DFT results

- beta-Ga<sub>2</sub>O<sub>3</sub>, point defect C<sub>i</sub>, chemical potentials referenced to the elemental phases: r²SCAN with HSE06 band edges (remark: a lower state may be missing; an unsure finite-size correction; not checked against measurements) ΔH<sub>f</sub> (E<sub>F</sub> = E<sub>VBM</sub> + E<sub>g</sub>/2) 2.91 eV, lowest-formation-energy charge state at midgap 4 e
- Si(nPr)Cl3 adsorbed on W(110), with half a layer of O in threefold hollows (2×1), molecular adsorbate, areal density 0.88 nm⁻²: vdW-DF2 (remark: not checked against measurements; at best metastable, as a reacted form is lower in r2SCAN+rVV10) adsorption energy (negative if bound) -0.63 eV
- baddeleyite (ZrO<sub>2</sub>), N<sub>O</sub>-H<sub>i</sub> pair, charge +2, at a 3-fold site of O, C1 symmetry, local vibrational mode: the 2nd highest of 3, a bend or wag of H across its bond to N: r²SCAN deuterium isotopic shift Δν in the harmonic approximation (D substituted for the defect H) -384.3 cm-1, harmonic isotopic frequency ratio ω_H/ω<sub>D</sub> (D substituted for the H atom of the defect) 1.357, harmonic ¹⁴N → ¹⁵N isotope shift for the defect N atom -2.1 cm-1, harmonic isotopic shift on replacing ¹⁶O with ¹⁸O at a site 1.48 Å from the defect's N -2.8 cm-1
- freestanding (001)-oriented Hf<sub>0.5</sub>Zr<sub>0.5</sub>O<sub>2</sub> thin film 3 cation layers thick, cut from the ferroelectric orthorhombic Pca2_1 phase, c-axis polarization, alternating hafnium and zirconium planes, uncovered surfaces: one-shot HSE06 on r²SCAN+rVV10 orbitals and geometries (remark: this method missed its lab check; it may have no barrier to the lower form; only metastable; the k-mesh can miss a band edge) ionization energy from the bulk VBM at the positive polar surface 7.07 eV, ionization energy from the bulk VBM at the negative polar surface 9.45 eV
- gas-phase ion-pair formation e⁻ + CaMe2 → CaMe⁺ + CH3⁻ + e⁻: r²SCAN-D4//ωB97X-D3(BJ) (remark: not checked against measurements) 0 K thermochemical threshold energy 7.47 eV
- formation of [Ti(C<sub>6</sub>H<sub>6</sub>NO<sub>6</sub>)(OH)(H<sub>2</sub>O)] from [Ti(OH)<sub>4</sub>(H<sub>2</sub>O)<sub>2</sub>] and C<sub>6</sub>H<sub>9</sub>NO<sub>6</sub> in aqueous solution with release of 4 H<sub>2</sub>O, ligand, in any protonation state: nitrilotriacetate: PBE0-D3(BJ)/SMD//B3LYP-D4 with no outer waters (remark: not checked against measurements, and ωB97M-V/SMD's mean absolute error on binding constants is 8.1 log units) log K at 25 °C 21.3
- ZnInGaO4 (R3m), Y on Ga's site, ordered model, neutral, 1e20 defects/cm³, averaged over directions: PBEsol (partly with r²SCAN force constants) + T-matrix and Boltzmann transport (remark: the same calculation in r2SCAN missed its lab check; the real, disordered material conducts heat much less well) κ<sub>lat</sub>(200 K) 35.3 W/(m·K), κ<sub>lat</sub>(400 K) 15.0 W/(m·K), κ<sub>lat</sub>(600 K) 9.53 W/(m·K)
- beta-Si<sub>3</sub>N<sub>4</sub> (0001) with 6.0 OH and 6.0 NH groups per nm², reaction O-[C4H12NSi]* + Ru(EtCp)2 → O-Ru(EtCp)* + [C4H12NSi]EtCp (Ru(EtCp)2 = bis(ethylcyclopentadienyl)ruthenium) at a full inhibitor layer of bis(dimethylamino)dimethylsilane (bound by SiMe2(NMe2)2 + H* → SiC4H12N* + C2H7N; 2.0 per nm²), supercell area 1.50 nm², p<sub>gas</sub> = 10 Pa: transition-state theory on r²SCAN+rVV10 (remark: not checked against measurements; from a constrained structure, not a true saddle; the slab has a lower form; with estimated vibrations) base-10 logarithm of the Arrhenius A factor for reaction from the adsorbed precursor state in s⁻¹ at 250 °C 13.2, log k (base 10, k in s⁻¹) for the surface reaction from the adsorbed state at 250 °C -67.4
- otherwise H-terminated Si(001)-(2×1) with rebonded SB steps, reaction SiH3CH3(g) → SiH3* + CH3* (dissociative adsorption) at two neighbouring rebonded atoms at a step's foot (bare Si and bare Si), 4.73 nm² surface cell: rev-vdW-DF2//r²SCAN+rVV10 (remark: r2SCAN+rVV10 missed its lab check on barriers) forward reaction barrier from the adsorbed state 0.88 eV, apparent activation energy (TS relative to the separated reactants) 0.56 eV, reverse activation barrier E<sub>a</sub>(rev) 3.06 eV, maximum uphill energy along the reaction pathway, from any state to any later one 0.88 eV
- protolytic cleavage of a ligand from NbF5 by (CH3)2NNH2 yielding Nb(CH3N(CH3)NH)F4 and HF in the gas phase: PBE0-D3(BJ)//ωB97X-D3(BJ) (remark: the same calculation in ωB97M-V missed its lab check on transition metals' reaction enthalpies) reaction enthalpy ΔH<sub>r</sub> (298 K) 8.4 kJ/mol
- GaAs (F-43m) with Si on 3.12% of the Ga sites (6.9×10²⁰ cm⁻³), periodic array of neutral dopants, at the undoped r2SCAN lattice, no spin-orbit coupling: LAK on r²SCAN geometries (remark: the same calculation in HSE06 missed its lab check) band-filling shift of the absorption edge for as many electrons in the rigid bands of the dopant-free host 0.644 eV, rigid-band conductivity effective mass of the pure host at the same free-electron density 0.212 m_e, unscreened plasma frequency ħω_p (rigid-band model of the undoped host, same electron density) 2.11 eV
- amorphous In-Ga-Zn-O (In:Ga:Zn = 1:1:4), Zn atom (bonded to 4 O; to 5 O without the defect; 2.59 Å from the defect) at interstitial H (charge -1; as a hydroxyl; nearest metals Zn at 2.4 Å, Zn at 2.6 Å, Zn at 2.6 Å, Ga at 2.7 Å and In at 2.7 Å): HSE06 on r²SCAN geometries (remark: such values missed their lab check; a learned potential made the glass; the structure isn't a minimum in HSE06; it may ionize in a larger cell; metals trap two of the electrons, and in HSE06 such forms are almost never as stable as charge +1) ⁶⁷Zn quadrupolar coupling constant C_Q 28.7 MHz
- amorphous In-Ga-Zn-O (In:Ga:Zn = 2:1:2), O atom (bonded to 2 In and 2 Zn; to 2 In and 1 Zn without the defect; 3.61 Å from the defect) at interstitial H (charge -1; as H on metal; nearest metals Zn at 1.8 Å, In at 1.9 Å, Zn at 2.4 Å, In at 3.3 Å and Zn at 3.4 Å): r²SCAN (remark: not checked against measurements; a learned potential made the glass; usually not the lowest form at this charge; without the cell's charged background, about 0.2 eV higher per unit of positive charge; with the core hole its sign may differ) initial-state contribution to the O 1s binding energy shift from the average over O atoms in the defect-free film -0.07 eV, O 1s binding energy shift in the initial-state approximation, relative to the same atom without the defect -0.08 eV
- reaction Ru(tmm)(CO)3* + O* → Ru(tmm)(CO)2* + CO2* on Ru(0001) precovered with 10.1 O per nm², 1.59 nm² cell, tmm: trimethylenemethane: rev-vdW-DF2 (remark: this method missed its lab check on clean surfaces' barriers; the barrier may be far too high, as the path may not begin at the reactant's lowest pose; the barrier may be too low, as DFT didn't follow the whole path; DFT didn't follow the whole path) activation energy relative to the separately adsorbed reactants 1.77 eV
- one adsorbed Ir atom at a B-type step (triangular microfacet) of Ir(111) with an alternating Ir–Ge step edge: transition-state theory on PBEsol with r²SCAN+rVV10's prefactor (remark: the same calculation in r2SCAN+rVV10 missed its lab check on barriers; the adatom is metastable, as it's lower once it enters or rearranges the surface; the added element's arrangement is assumed; the prefactor is assumed, and may be tenfold off) push-out rate per path for descending the step at 25 °C 1.7e+10 s⁻¹, push-out rate per path for descending the step at 100 °C 4.6e+10 s⁻¹
- Al2 Cu1 (I4/mcm), point defect Cr<sub>Al</sub>: r²SCAN point-defect relaxation volume from a 192-site supercell calculation -0.8 Å³, minimum interatomic distance between the defect atom and Cu 2.66 angstrom, off-center displacement of the Cr defect atom 0.16 angstrom, Bader charge of the Cr defect atom 0.39 e, on-site magnetic moment of the Cr point defect, component along the net moment of the supercell 3.46 Bohr magnetons
- Cu substituting for Ga, with H added, near the a-Al<sub>2</sub>O<sub>3</sub>/a-InGaZnO<sub>4</sub> interface, 1.9 Å from interface 1 on the amorphous InGaZnO<sub>4</sub> side: r²SCAN (remark: one site in one model; includes a wider rearrangement of the stack; not checked against measurements) binding energy (positive if bound) relative to interstitial H 4.7 Å into the amorphous InGaZnO<sub>4</sub>, Fermi level at mid-gap of amorphous InGaZnO<sub>4</sub> 0.08 eV
- bare Mo(110) surface, F atom (bonded to C; F-C 1.38 Å; one of 3 alike) of intact adsorbed hexafluoroacetylacetone (enol), areal coverage of 0.89 per square nanometer: r²SCAN on r²SCAN+rVV10 geometries Bader charge on F in the ground state -0.69 e, atoms-in-molecules (AIM) charge on F with the core vacancy present and its charge counted 0.00 e, extra electrons in the adsorbate's Bader volumes with the core hole relative to the ground state (overestimate of charge transfer) 0.45, range of initial-state F 1s core-level shifts among like atoms (max − min) 0.20 eV
- H2O/2OH defect from one additional water molecule in amorphous In-Ga-Zn-O (cation composition 1:2:1), at a site beside a void where it rests at charge 0 as two hydroxyls, with O bonded to Ga at 1.88 Å, In at 2.18 Å, and O bonded to Ga at 1.90 Å, In at 2.33 Å: r²SCAN (remark: a learned potential made the glass; not checked against measurements, and a related check on crystals missed; one site in one model) energy of the hydroxyl pair with respect to the undissociated molecule -0.46 eV
- surface-chlorinated monoclinic HfO<sub>2</sub>(-111) (Cl coverage: 9.2 atoms/nm²), reaction Hf(NMe2)3* + Cl* → Hf vacancy + HfCl(NMe2)3(g) at a top Hf atom (originally bonded to 4 O and 3 Cl), 1.31 nm² surface cell: rev-vdW-DF2//r²SCAN+rVV10 (remark: not checked against measurements; includes the strain of a crowded layer; may include a rearrangement of the surface) desorption energy of the etching product 1.15 eV
- isolated Ir(ads) on biaxially strained Cu(111) (ε = −1.5%, compressive): RPBE (remark: the same calculation in r2SCAN+rVV10 missed its lab check on metal adatoms) adatom adsorption energy, E<sub>ads</sub> = E(slab+atom) − E(slab) − E(atom) -3.558 eV
- (Sc, Li) co-doped rutile TiO<sub>2</sub> (1 Ti-site Sc and 1 interstitial Li in 8 f.u.), lowest-energy arrangement identified, zero stress, space group P1, ideal rutile cell setting with a ≤ b: r²SCAN+rVV10 (remark: not checked against measurements) a-axis lattice constant 4.600 angstrom, b-axis lattice constant 4.736 angstrom, cell length c 2.964 angstrom, formula-unit volume 32.28 Å³, maximum deviation of the cell angles from 90° 1.2 °
- Ca-doped antipolar orthorhombic Pbca Hf<sub>0.5</sub>Zr<sub>0.5</sub>O<sub>2</sub> with 3.12% Ca on the cation sites and 1.56% charge-compensating O vacancies on the O sites, lattice-matched to the polar phase's (111) plane under -3% biaxial strain, own minimum-energy orientation, cation disorder from a single Zr<sub>16</sub>Hf<sub>15</sub>CaO<sub>63</sub> SQS: r²SCAN+rVV10 average effective coordination number of Ca 5.8, mean interatomic distance from Ca to its bonded neighbors 2.273 angstrom, average effective coordination number of Hf 6.7, mean interatomic distance from Hf to its bonded neighbors 2.107 angstrom, average effective coordination number of Zr 6.7, mean interatomic distance from Zr to its bonded neighbors 2.127 angstrom
- β-ZrF<sub>4</sub>(100) bearing one additional ZrF<sub>4</sub> unit, reaction Zr(C2H5)3* + F* → ZrF(C2H5)3(g) at the added Zr atom (originally bonded to 6 F), 1.54 nm² surface cell: RPBE//r²SCAN+rVV10 (remark: not checked against measurements) desorption energy of the etching product 0.15 eV